amorphous In-Ga oxide (In:Ga = 1:5), Ga atom (bonded to 4 O; 3.19 Å from the defect) at an O vacancy holding two H (charge 0; as two H on metals; the missing O was bonded to 3 Ga; nearest metals Ga at 1.9 Å, Ga at 2.0 Å, Ga at 2.1 Å, Ga at 3.7 Å and Ga at 3.9 Å)
functional: LAK on r²SCAN geometries
remark: such values missed their lab check; a learned potential made the glass
⁷¹Ga quadrupolar coupling constant C_Q: 9.5 MHz

a-Ga-Zn-O (cation ratio Ga:Zn = 1:1), Ga atom (neighbours O at 1.83, 1.86, 1.86 and 1.87 Å; nearest metal Ga at 2.91 Å; 2.4 Å from the defect) at interstitial H (charge +1; as a hydroxyl; nearest metals Ga at 2.4 Å, Zn at 2.4 Å, Ga at 2.7 Å, Ga at 2.7 Å and Zn at 2.9 Å)
functional: r²SCAN
remark: such values missed their lab check; a learned potential made the glass; includes a lasting rearrangement of the glass
⁷¹Ga quadrupolar coupling constant C_Q: -15.0 MHz
EFG asymmetry parameter η: 0.84

a-Ga<sub>2</sub>O<sub>3</sub>, Ga atom (bonded to 4 O at 1.83 to 1.91 Å) (the higher in coupling of 2 such), defect-free, quenched sample 6
functional: r²SCAN with semicore states
remark: such values missed their lab check; a learned potential made the glass
⁷¹Ga quadrupolar coupling constant C_Q: 29.2 MHz

amorphous Ga-Zn oxide (Ga:Zn = 2:1), Ga atom (bonded to 5 O; 3.60 Å from the defect) at an O vacancy (charge 0; the missing O was bonded to 3 Ga; nearest metals Ga at 1.5 Å, Ga at 1.9 Å, Ga at 2.2 Å, Ga at 3.1 Å and Zn at 3.4 Å)
functional: HSE06 on r²SCAN geometries
remark: such values missed their lab check; a learned potential made the glass; includes a lasting rearrangement of the glass; the sign means little, as η is near 1
⁷¹Ga quadrupolar coupling constant C_Q: 13.4 MHz

non-crystalline In–Ga–Zn oxide with [In]:[Ga]:[Zn] = 1:4:1, Ga atom (bonded to 5 O at 1.88 to 2.03 Å), defect-free, quenched sample 8
functional: LAK on r²SCAN geometries
remark: such values missed their lab check; a learned potential made the glass; the sign means little, as η is near 1
⁷¹Ga quadrupolar coupling constant C_Q: -19.8 MHz

amorphous Ga-Zn oxide (Ga:Zn = 5:1), Ga atom (bonded to 4 O; to 5 O without the defect; 3.04 Å from the defect) at interstitial H (charge +1; as a hydroxyl; nearest metals Ga at 2.4 Å, Ga at 2.5 Å, Ga at 2.9 Å, Ga at 3.0 Å and Ga at 3.0 Å)
functional: LAK on r²SCAN geometries
remark: such values missed their lab check; a learned potential made the glass
⁷¹Ga quadrupolar coupling constant C_Q: -23.8 MHz

amorphous In-Ga oxide (In:Ga = 1:1), Ga atom (bonded to 5 O; 3.98 Å from the defect) at an O vacancy (charge +2; the missing O was bonded to 1 In and 2 Ga; nearest metals Ga at 1.8 Å, In at 1.9 Å, Ga at 2.9 Å, Ga at 3.2 Å and In at 3.7 Å)
functional: r²SCAN
remark: such values missed their lab check; a learned potential made the glass
⁷¹Ga quadrupolar coupling constant C_Q: -22.1 MHz
EFG asymmetry parameter η: 0.07

amorphous In-Ga oxide (In:Ga = 1:2), Ga atom (bonded to 4 O; 1.79 Å from the defect) at an O vacancy (charge +2; the missing O was bonded to 1 In and 2 Ga; nearest metals Ga at 1.8 Å, In at 2.1 Å, Ga at 2.6 Å, Ga at 3.2 Å and In at 3.3 Å)
functional: r²SCAN
remark: such values missed their lab check; a learned potential made the glass; includes a lasting rearrangement of the glass
⁷¹Ga quadrupolar coupling constant C_Q: 20.0 MHz
EFG asymmetry parameter η: 0.27